First-principles data

The reaction [C5H12O2Si]H* + RuO4 → [C5H12O2Si]ORuO2(OH)* at a full inhibitor layer of trimethoxy(propyl)silane (bound by Si(nPr)(OMe)3 + H* → SiC5H13O2* + CH4O; 2.8 per nm²) on a-SiO2 with a surface OH coverage of 4.1 per nm² (surface cell area 1.45 nm²) was studied in r2SCAN+rVV10 (remark: an unconfirmed saddle; one patch of a glass that a learned potential made; the slab has a lower form), where its reacting H-O distance at the transition state equals 1.13 Å, its reacting C-O distance at the transition state equals 2.62 Å and its reacting C-H distance at the transition state equals 1.45 Å.
Within HISS, H interstitial in amorphous InGaZnO4 (168-atom cell, configuration 4, Fermi energy at the conduction band edge, ½H2 reference) (remark: a learned potential made the glass; not checked against measurements) is found to have a formation energy at the most stable site (charge +1) of -0.90 eV and a formation energy at the most stable site (charge -1, counting only the hydride at -1) of 0.20 eV.
Within r2SCAN+rVV10, benzotriazole adsorbed on Ru(0001) (clean surface) (surface cell area 1.01 nm²) is found to have a change in the cell's dipole moment on adsorption (positive if its positive end points outward) of 0.65 e Å, a change in work function on adsorption of -1.21 eV, a zero-point correction to the adsorption energy of -0.11 eV and a harmonic entropy of adsorption (250 °C, 1 bar) of -216 J/(mol K).
Within HSE06 hybrid DFT, Pd_Hf in baddeleyite-type HfO2 (total spin moment of 1 μB in the -1 charge state and 0 μB in the -2 charge state, with a metastable structure in the -2 charge state) (remark: a lower electronic state was found; such barriers missed their lab check, and real ones can be far lower) is found to have a classical capture barrier from the configuration-coordinate curves (electron capture at charge -1) of 0.43 eV and a Marcus capture barrier (electron capture at charge -1) of 0.38 eV.